DFT results

When trigonal In3AlSbAs3 (space group P3m1) is calculated with PBE+D3, the V/N is 29 Å3/atom. When trigonal sulphur (space group P3221) is calculated with PBE+D3(BJ), the lowest zone-center optical phonon frequency (negative if imaginary) is 126.4 cm^-1, the orientationally averaged electronic relative permittivity ε_r,∞ is 5.971, the long-wavelength refractive index n_∞ averaged over polarisation directions is 2.444 and the optical birefringence (extraordinary minus ordinary) is 0.841. In the lab, S (Fddd) shows a refractive index of 2.038 (native sulphur). In the lab, S (sulphur, Fddd) shows a size of the birefringence of 0.287 (at 589 nm, gamma minus alpha). We ran CHGNet 0.3.0 (machine-learned potential) on orthorhombic PdB (space group Pnma) and found that its V/N is 11 Å3/atom. When tetragonal Zn4P2S (space group P4/mmm) (on the lattice of Zn4As2S) is calculated with PBE+D3 (remark: doubtful), the DOS near E_F (about ±0.2 eV) is 0.310 states/eV per atom. When monoclinic MgCoO2 (space group Cm) is calculated with DFT-PBE, the net spin moment is 0.0 Bohr magnetons per atom. When orthorhombic SrSbBr (space group Fdd2) is calculated with PET-MAD-S 1.6 (machine-learned potential) (remark: without LO-TO splitting), the maximum zone-center phonon frequency (no LO-TO splitting) is 126 cm^-1. When wurtzite beryllium telluride is calculated with GW (G0W0@PBE), the theoretical lowest direct band-gap energy E_dir is 3.725 eV. In experiments on BeTe (F-43m), the smallest direct gap is 4.1 eV (298 K). We ran DFT-r2SCAN on Zr2TiPtSi4 (space group Pm) (-1% biaxial strain in the (001) plane) and found that its DOS near E_F (about ±0.2 eV) is 0.434 states/eV per atom, its total energy per atom referenced to zero strain is 2.196 meV per atom and its avg. in-plane stress (+ = tension) is -2.079 GPa. We ran DFT-r2SCAN on Zn5HgS6 (space group P3m1) (on the lattice of Cd5HgS6) and found that its mean nearest-neighbor separation is 2.500 Å and its average Zn-site bond length (4 nearest neighbors) is 2.528 Å. When IrCo5 (space group C2/m) (+0.5% uniaxial strain along [100]) is calculated with DFT-PBEsol, the V/N is 11 Å3/atom. We ran DFT-PBEsol on orthorhombic FeCdGa4Bi4 (space group C222) (at 4.5 GPa) and found that its V/N is 22 Å3/atom. We ran rSCAN on rhombohedral Ge3Sn3N8 (space group R-3m) and found that its m_e* is 0.16 m0. We ran DFT-PBE on RuNiAl2 (space group P4/mmm) (+1.2% uniaxial strain along [001]) and found that its V/N is 13 Å3/atom. When triclinic BiPF10 (space group P-1) (+1% biaxial strain in the (010) plane) is calculated with PBE+D3(BJ), the V/N is 15 Å3/atom. When a 2D sheet of silver(I) iodide is calculated with PET-OMat-S (machine-learned potential), the E_form is -0.4 eV atom⁻¹. We ran SCAN on a 2D sheet of cadmium(II) iodide (remark: doubtful: the result may have an error that comes from the set-up or the analysis) and found that its lowest zone-center optical phonon frequency (negative if imaginary) is -35.50 cm^-1.